DFT results

[r2SCAN] ZrWMo in Imma: bulk modulus K = 210 GPa